When Zn4STe3 (R3m) is calculated with DFT (PBEsol), the mean electron effective mass is 0.11 m_e.
When PtN₂O₂ (R-3m, rhombohedral) (-2.4% uniaxial strain parallel to [1-100]) is calculated with r2SCAN+D3(BJ), the onset of strong absorption (10 per μm) is 2.627 eV, the reflectance at 589 nm is 19.59 %, the refractive index at 589 nm is 2.588, the extinction coefficient at 589 nm is 0.000, the refractive index at 193 nm is 1.696 and the extinction coefficient at 193 nm is 0.546.